Cl-adsorbed ZrN(100) (θ = 4.8 Cl/nm², initially adsorbate-free surface), in-plane supercell area: 0.84 nm2 by r²SCAN+rVV10 => no. of broken back bonds (whole cell) 0
hydroxylated SrO-ended tetragonal SrTiO3(001) slab, 3.3 nm⁻² OH bridging two Sr plus 3.3 nm⁻² lattice OH, etch step *Ti + *OH + HF(g) + HF(g) → *Ti-F + HF(g) + H2O(g) (HF turning OH into H2O, with a second HF as the proton's relay, with its F going to Ti), in-plane supercell area: 1.21 nm2 by ωB97M-V//r²SCAN+rVV10 (remark: not checked against measurements; the surface is metastable, as it has a lower form) => ΔE (separated reactants → separated products) -0.31 eV
an O vacancy in amorphous Sn-Zn oxide (Sn:Zn = 1:2), mean over 6 sites with 2 Sn + 1 Zn around the O site by HSE06 (remark: a learned potential made the glass; not checked against measurements; the RPA puts such levels lower in energy; some of its traps are shallow in r2SCAN, and may ionise in a larger cell) => +2/0 thermodynamic charge-state transition level below the conduction band minimum, one site for both charges 0.35 eV
the gas-phase protolysis GeCl3NH2 + NH3 → GeCl2(NH2)2 + HCl by PW6B95-D3(BJ)//ωB97X-D3(BJ) (remark: the same calculation in ωB97M-V missed its lab check on activation energies; the saddle lies below the separated products) => enthalpic barrier at 298 K from infinitely separated reactants along the singlet reaction path 35.1 kJ mol⁻¹
Pca2₁ Hf0.5Zr0.5O2 with Ba on 6.25% and Nb on 12.5% of the cation sites, 0 GPa, Hf13Zr13Nb4Ba2O64 quasirandom supercell, single configuration by HSE06 (remark: not checked against measurements) => bulk modulus (Voigt–Reuss–Hill average) 138 GPa, Hill-averaged shear modulus 87 GPa
InCl3 + (CH3)3CNH2 → In((CH3)3CNH)Cl2 + HCl (protonolysis, gas phase) by collision-limit rate theory on ωB97M-V//ωB97X-D3(BJ) (remark: this method missed its lab check on rates; no saddle was found, and the real rate may be far lower; the pair may be trapped as a complex) => log10 rate constant (upper bound, cm3 molecule-1 s-1, 100 °C, high-P limit) -21.6, log10 rate constant (upper bound, cm3 molecule-1 s-1, 200 °C, high-P limit) -19.2, log10 rate constant (upper bound, cm3 molecule-1 s-1, 300 °C, high-P limit) -17.7, log10 rate constant (upper bound, cm3 molecule-1 s-1, 400 °C, high-P limit) -16.6
pristine monoclinic ZrO2(-111), O atom (bonded to C, and to Zr of the surface; one of 2 alike) of intact adsorbed CO2, coverage = 0.75/nm2 by r²SCAN ΔSCF on r²SCAN+rVV10 geometries (remark: its lab check passed, but had no case like this) => binding energy Eb of the oxygen 1s level with respect to the vacuum level of the surface without adsorbates (calibrated to one measured line) 536.45 eV, O 1s core-level shift with respect to the substrate line 1.30 eV, O 1s initial-state shift vs. the substrate line 0.15 eV, final-state contribution to the O 1s core-level shift relative to the substrate peak 1.15 eV
indium zinc oxide (amorphous, 5 In per 1 Zn), O atom (bonded to 4 In; 3.51 Å from the defect) at interstitial H (charge -1; as a hydroxyl; nearest metals In at 2.6 Å, In at 2.7 Å, In at 2.7 Å, In at 3.0 Å and In at 3.1 Å) by LAK on r²SCAN geometries (remark: such values missed their lab check; a learned potential made the glass; it may ionize in a larger cell; metals trap two of the electrons, and in HSE06 such forms are almost never as stable as charge +1; includes a lasting rearrangement of the glass) => electric quadrupole coupling constant C_Q of the O-17 nucleus -2.29 MHz
H2 adsorbed on Si(111), with one CH3 on each top Si atom, coverage 0.87 per nm², intact by HSE06-D3//r²SCAN+rVV10 (remark: not checked against measurements) => adsorption energy E_ads (negative = exothermic) -0.05 eV
tetragonal (P42/nmc) Hf0.25Zr0.75O2 with Ga on 12.5% of the cation sites and compensating vacancies on 3.12% of the O sites, stress-free, one quasi-random Zr21Hf7Ga4O62 cell by r²SCAN+rVV10 (remark: the tetragonal cell is distorted, and is tetragonal only on average) => Bader charge of Ga (average) 1.98 e, Bader charge of Zr (average) 2.69 e, Bader charge of Hf (average) 2.73 e, Bader charge of O (average) -1.35 e
hydrogen loss from adsorbed CH2C(CH2)N (CH2C(CH2)N* → CH2C(CH)N* + H*) on the Ni/Si-terminated NiSi(010) slab with bulk axes b < a < c by r²SCAN+rVV10//rev-vdW-DF2 (remark: not checked against measurements) => surface reaction energy ΔE, each adsorbate in its own cell 0.51 eV
M-phase (P21/c) Hf0.5Zr0.5O2 (-111) film with 6 layers of metal ions and vacuum on both sides, Hf and Zr in alternate planes, with 2 H2O taken up on each face, doped with 1 Ge for Hf per 44 Å² cell, dopants in the second cation layer at the face with the higher vacuum level before doping by r²SCAN+rVV10 (remark: not checked against measurements; sensitive to the arrangement of H) => mean Δ bond vector, doped vs undoped, cation layer 1 from the face with the higher undoped vacuum level 0.11 Å, mean Δ bond vector, doped vs undoped, cation layer 2 from the face with the higher undoped vacuum level 0.22 Å, mean Δ bond vector, doped vs undoped, cation layer 3 from the face with the higher undoped vacuum level 0.08 Å, mean Δ bond vector, doped vs undoped, cation layer 4 from the face with the higher undoped vacuum level 0.02 Å, mean Δ bond vector, doped vs undoped, cation layer 5 from the face with the higher undoped vacuum level 0.01 Å, mean Δ bond vector, doped vs undoped, cation layer 6 from the face with the higher undoped vacuum level 0.01 Å
bare Ta(110) slab, F atom (bonded to 3 Ta of the surface; one of 2 alike) of reacted NF3 (split into N (on Ta) and 3 × F (on Ta)), coverage = 0.81/nm2 by r²SCAN ΔSCF on r²SCAN+rVV10 geometries (remark: not checked against measurements; other products may be lower) => F 1s binding energy shift relative to F bonded to N in gas-phase NF3 (work function of the adsorbate-free surface added) -4.21 eV, F 1s BE shift, initial-state part (adsorbate-free surface WF added, reference: F bonded to N in gas-phase NF3) -0.62 eV, electronic relaxation part of the work-function-corrected fluorine 1s XPS shift vs. F attached to N in NF3 vapour (Φ of the adsorbate-free surface added) -3.59 eV
CH2CHCH adsorbed on Si-terminated NiSi2(111) precovered with 7.8 O per nm², 1.15 nm² cell by rev-vdW-DF2 (remark: the surface itself rearranges; the layer rearranges into a lower form than its reference; the layer has a lower arrangement that the search missed; the search may have missed a lower arrangement of the layer; may include a further rebuilding of the surface) => sum of net atomic Bader charges over the adsorbate -1.92 e, adsorption-induced work function shift Δφ -0.15 eV, upper end of the adsorbate's harmonic vibrational spectrum 2983 cm⁻¹
diffusion of Si along the Ru(0001)–TiN(111) coincidence boundary, TiN being Ti-terminated, 16:13 supercell match, relative rotation 13.9°, with the strain (0.3% and 0.3%) applied to TiN by r2SCAN (remark: this method missed its lab check; an idealized interface) => activation energy for diffusion along [2-1-10] (including any defect formation energy) 3.55 eV, activation energy for diffusion along [01-10] (including any defect formation energy) 3.55 eV, activation energy in the easiest direction minus the bulk value -0.77 eV, minimum Qgb plus segregation energy, relative to lattice diffusion -1.38 eV
indium zinc oxide (amorphous, 1 In per 2 Zn), In atom (with a share of the trapped electrons; neighbours O at 2.13, 2.25 and 2.27 Å; nearest metal Zn at 3.07 Å; 2.42 Å from the defect) at interstitial H (charge -1; as a hydroxyl; nearest metals In at 2.4 Å, Zn at 2.5 Å, Zn at 2.5 Å, In at 2.6 Å and Zn at 3.4 Å) by HSE06 ΔSCF on r²SCAN geometries (remark: not checked against measurements; a learned potential made the glass; it may ionize in a larger cell; metals trap two of the electrons, and in HSE06 such forms are almost never as stable as charge +1; without the cell's charged background, about 0.2 eV higher per unit of positive charge) => indium 3d core-level binding energy minus its mean value in the film without defects -0.44 eV
a bilayer of GaSe-type Ga2SSe (S-Ga-Ga-Se from the bottom) on GaSe-type Ga2SSe (Se-Ga-Ga-S from the bottom) with its upper layer shifted 5/12 of the cell's long diagonal from AbbA AccA stacking, sites lettered from the bottom, anions in capitals, AbbA BaaB is at 1/3 by r²SCAN+rVV10 (remark: not checked against measurements) => total energy relative to AbbA BaaB stacking 8.33 meV per unit cell, spacing of the atomic planes bounding the van der Waals gap 3.251 Å
ZrSiO4 in I41/amd, La on Zr's site next to a vacancy of O, charge +1, atom: Si with 4 O at 1.60 to 1.75 Å, 2.5 Å from the defect by r²SCAN ΔSCF (remark: such values missed their lab check; the frozen core may make Si's shifts 10 to 20% too large) => ΔEB(Si 2p) relative to the perfect crystal 0.71 eV, initial-state term of ΔEB(Si 2p) (defective minus perfect crystal) 0.71 eV, final-state relaxation contribution to the Si 2p BE shift from the perfect-lattice value 0.00 eV
IrAl in Pm-3m, I trapped at a vacancy of Ir, I next to 8 Al and 6 Ir, including the vacancy's formation, I taken from I2 gas, removed Ir referred to the pure element by PBEsol on rescaled r²SCAN geometries (remark: not checked against measurements; the real crystal is probably full of vacancies, unlike this ideal one) => heat of solution without zero-point correction 7.31 eV, energy of solution corrected for zero-point vibrations using r2SCAN frequencies 7.33 eV
reaction Ti(N(CH3)2)3(Cp)* → Ti(cyclo[CCHCHCHCH])(N(CH3)2)3* + H* on Si-terminated C54-TiSi2(111) precovered with 3.3 N(CH3)2 per nm², periodic surface cell of 1.82 square nanometres by optB88-vdW//rev-vdW-DF2 (remark: the same calculation in rev-vdW-DF2 missed its lab check on clean surfaces' barriers; the barrier may be far too high, as the top wasn't joined to the reactant; no saddle, as the path falls straight to the products) => activation energy along the proposed path, from the adsorbed reactant 1.87 eV, barrier along the proposed path, relative to the gas-phase reactant 0.91 eV
aqueous oxidation of the Si-Si bond of SiF3-SiH3 (a silicon cluster model) by peracetic acid with HF, 3 extra waters included explicitly, relative to the preassociated etchant at 1 M, multistep oxidation path by ωB97M-V/SMD//B3LYP-D4 (remark: this method missed its lab check) => Gibbs energy of activation at 25 °C taken as the largest increase from the reactants or any preceding minimum 50.8 kJ mol⁻¹, log10 of the per-bond transition state theory rate in s⁻¹ at 25 °C with 1 M preformed etchant complex 3.9
a free-standing (110) film of 4 cation layers cut from rutile (P42/mnm) SnO2, 2×1 cell, with 2 HF taken up on each face per 43 Å² cell by r²SCAN+rVV10 (remark: not checked against measurements; sensitive to the arrangement of H; the k-mesh can miss a band edge) => mean ionization potential (IP) of the top and bottom surfaces 8.67 eV, Eea averaged over the two sides 6.41 eV, calculated band gap (counting any surface states) 2.26 eV
carbon on oxygen's site with extra hydrogen near the interface of amorphous SiO2 on amorphous InGaZnO4, model 2, at a depth of 1.9 Å in amorphous InGaZnO4 from interface 1 by HSE06 (remark: one site in one model) => total spin magnetic moment (q = +2) 1 μ_B, max. Hirshfeld spin per atom (C, q = +2) 0.39 μ_B
amorphous 1:3:6 indium-gallium-zinc oxide, O atom (bonded to 1 Ga and 3 Zn at 1.89 to 2.33 Å), quenched structure 7, no defects by HSE06 on r²SCAN geometries (remark: such values missed their lab check; a learned potential made the glass) => electric quadrupole coupling constant C_Q of the O-17 nucleus 2.56 MHz
cubic Al8As7Sb in F-43m, palladium in an interstitial position, ordered phase of the alloy by r2SCAN (remark: the spin is unsure; a lower state may be missing) => number of unpaired electrons in the +1 charge state 1, number of unpaired electrons in the 0 charge state 0.0, local magnetic moment on the Pd atom in charge state +1, within its PAW sphere 0.14 μ_B
gallium zinc oxide (amorphous, 5 Ga per 1 Zn), Ga atom (bonded to 4 O; 3.54 Å from the defect) at an O vacancy with one H 2.1 Å away (charge -1; as H on metal; the missing O was bonded to 3 Ga; the metals nearest to the vacant site are Ga at 1.5 Å, Ga at 1.7 Å, Ga at 2.5 Å, Ga at 3.5 Å and Zn at 3.5 Å) by r2SCAN (remark: not checked against measurements; a learned potential made the glass; metals trap two of the electrons; without the cell's charged background, about 0.2 eV higher per unit of positive charge; with the core hole its sign may differ) => initial-state Ga 1s binding energy relative to the average for gallium in the defect-free film -0.69 eV, initial-state ΔBE(Ga 1s) vs. the same atom without the defect -0.09 eV
bixbyite In2O3 exposing an adsorbate-free (111) plane, surface In atom (bonded to 5 O, and to Cl of the adsorbate; 0.8 Å below the adsorbate-free surface's top heavy atom) beside reacted ZrCl4 (split into Cl3Zr (on In and O) and Cl (on In)), coverage = 0.56/nm2 by PBEsol ΔSCF on r²SCAN+rVV10 geometries (remark: its lab check passed, but had no case like this; its calibration, in a metal, may not carry over; other products may be lower) => binding energy Eb of the indium 3d5/2 level with respect to the vacuum level of the surface without adsorbates (calibrated to one measured line) 449.24 eV
rock salt AlN with Be on 4.17% of the cation sites and Ge on 4.17% of the cation sites, stress-free, one quasi-random Al44Be2Ge2N48 cell by PBEsol (remark: the same calculation in r2SCAN+rVV10 missed its lab check) => E − Ewz 266.1 meV per formula unit
indium zinc oxide (amorphous, 2 In per 1 Zn), mean spectrum of 8 random O atoms, pristine, quenched model 2, 1 eV broadening, energies calibrated against the measured ZnO peak by r²SCAN with a full core hole (remark: such values missed their lab check; a learned potential made the glass) => oxygen K-edge photoabsorption onset (defined by σ reaching 0.25 Mb) 531.43 eV, O K-edge XAS centroid (528–548 eV) 538.39 eV, oxygen K-edge absorption peak energy (1st of 2 peaks) 533.2 eV, photon energy of O K-edge absorption peak 2 of 2 537.4 eV
aqueous conversion of [Y(C2O4)2(H2O)4]⁻ (dodecahedral, singlet, ligand bound by 4 carboxyl O) to [Y(C2O4)2(H2O)5]⁻ (capped square antiprismatic, singlet, ligand bound by 4 carboxyl O), balanced by liquid water; ligand, in any protonation state: oxalate by PBE0-D3(BJ)/SMD//B3LYP-D4 with no outer waters (remark: not checked against measurements) => ΔG°(25 °C) 26.0 kJ mol⁻¹
tetragonal Mo2N in I4_1/amd, self-supporting film (orientation (100), thickness 0.85 nm), 4-layer slab at 300 K, current in the [010] direction by r2SCAN (remark: not checked against measurements) => conductance per unit width in the ballistic limit (Fermi energy shifted by -0.2 eV) 7.88 G₀/nm, conductance per unit width in the ballistic limit (Fermi energy shifted by -0.1 eV) 6.28 G₀/nm, conductance per unit width in the ballistic limit (Fermi energy shifted by +0.1 eV) 6.14 G₀/nm, conductance per unit width in the ballistic limit (Fermi energy shifted by +0.2 eV) 6.89 G₀/nm
B1 MgO, magnesium-site vacancy neighboring a substitutional titanium impurity at the magnesium site, charge +1, spin 1/2, about Cs symmetry, nucleus: O with 6 Mg at 2.08 to 2.14 Å, 2.94 Å from the atom with the most spin, mean of 2 alike by HSE06 (remark: HSE06, which gave the structure, may spread the hole too far) => smallest-magnitude principal value of the ¹⁷O hyperfine tensor 2.85 MHz, intermediate-magnitude principal value of the ¹⁷O hyperfine tensor 2.88 MHz, largest-magnitude principal value of the ¹⁷O hyperfine tensor -12.1 MHz, core spin-polarisation contribution to A_iso(¹⁷O) 3.98 MHz